DFT results

[r2SCAN] Ba2SrPt3Sb3 (barium strontium platinum antimonide) (space group R32, rhombohedral): average DOS within approximately ±0.4 eV of the Fermi level = 0.516 states/eV per atom
[r2SCAN] C15 ZrW2: average DOS within approximately ±0.4 eV of the Fermi level = 0.444 states/eV per atom
[PBEsol] Ti5CN4 (space group I4/m, tetragonal): average DOS within approximately ±0.4 eV of the Fermi level = 0.378 states/eV per atom
[r2SCAN] W3Ge2Si4 (space group I4/mmm, tetragonal), Va_Si[0] center (next to 4 Ge, 1 Si and 5 W), 36-atom host supercell: average DOS within approximately ±0.4 eV of the Fermi level = 0.274 states/eV per atom
[PBE+D3(BJ)] P (elemental phosphorus) (space group Cmce, orthorhombic), P_i[0] center, 24-atom host supercell: average DOS within approximately ±0.4 eV of the Fermi level = 0.207 states/eV per atom
[r2SCAN] Hf3Zr2C2N3 (space group Cm, monoclinic), Va_Hf[0] center (site 1 of 3), 30-atom host supercell: average DOS within approximately ±0.4 eV of the Fermi level = 0.194 states/eV per atom
[PBEsol] alpha-elemental bismuth (remark: doubtful): average DOS within approximately ±0.4 eV of the Fermi level = 0.229 states/eV per atom
[LDA] ordered Hf0.5Zr1.5Ga (space group Fmm2, orthorhombic): average DOS within approximately ±0.4 eV of the Fermi level = 0.993 states/eV per atom
[r2SCAN] ordered ZrTa0.5Nb0.5N2 (space group Pmm2, orthorhombic), Pb_Nb center, 1/4 substitution: average DOS within approximately ±0.4 eV of the Fermi level = 0.335 states/eV per atom
[PBE] Zr3Ti2Si3 (zirconium titanium silicide) (space group P6_3/mcm, hexagonal), Va_Ti[0] center, 32-atom host supercell: average DOS within approximately ±0.4 eV of the Fermi level = 0.646 states/eV per atom
[r2SCAN] TaWC (space group P3m1), Si substituting for C, 1 in 9: average DOS within approximately ±0.4 eV of the Fermi level = 0.340 states/eV per atom
[r2SCAN+rVV10] Rh2As (space group Fm-3m), Sn substituting for As, 1 in 8: average DOS within approximately ±0.4 eV of the Fermi level = 0.417 states/eV per atom
[r2SCAN+rVV10] Li-Mg-Pt compound LiMg2Pt (space group Fm-3m, cubic), Va_Mg[0] center, 32-atom host supercell: average DOS within approximately ±0.4 eV of the Fermi level = 0.333 states/eV per atom
[PBE] TaWMoN3 (tantalum tungsten molybdenum nitride) (space group R3, rhombohedral), C_i[0] center, 24-atom host supercell: average DOS within approximately ±0.4 eV of the Fermi level = 0.413 states/eV per atom
[r2SCAN] TaNb3C3 (tantalum niobium carbide) (space group R3m, rhombohedral): average DOS within approximately ±0.4 eV of the Fermi level = 0.327 states/eV per atom
[PBE] bcc elemental tantalum, Mn_Ta center, 6.25% Mn substitution: average DOS within approximately ±0.4 eV of the Fermi level = 1.212 states/eV per atom
[PBE+U] HfZr2Ti2N5 (space group Cm): average DOS within approximately ±0.4 eV of the Fermi level = 0.373 states/eV per atom
[PBE] ordered W0.25Mo0.75N (space group P-3m1, trigonal), Va_Mo[0] center (site 2 of 2), 32-atom host supercell: average DOS within approximately ±0.4 eV of the Fermi level = 0.395 states/eV per atom
[optB88-vdW] NbWSe4 (niobium tungsten selenide) (space group P-6m2, hexagonal), H_i[0] center, 24-atom host supercell: average DOS within approximately ±0.4 eV of the Fermi level = 0.308 states/eV per atom
[optB88-vdW] GaGe2SbTe5 (space group P3m1, trigonal): average DOS within approximately ±0.4 eV of the Fermi level = 0.372 states/eV per atom
[PBE] ordered PtS0.5SeTe0.5 (space group Cm, monoclinic): average DOS within approximately ±0.4 eV of the Fermi level = 0.273 states/eV per atom
[rev-vdW-DF2] NbMoSSe3 (space group P3m1) (remark: doubtful): average DOS within approximately ±0.4 eV of the Fermi level = 0.418 states/eV per atom
[optB88-vdW] PbSnSe2Te (space group R3m, rhombohedral), Sb_Te center, 1/7 substitution: average DOS within approximately ±0.4 eV of the Fermi level = 0.468 states/eV per atom
[LDA] TaSnSe4 (tantalum tin selenide) (space group P2/m, monoclinic), Sn_i[0] center, 24-atom host supercell: average DOS within approximately ±0.4 eV of the Fermi level = 0.338 states/eV per atom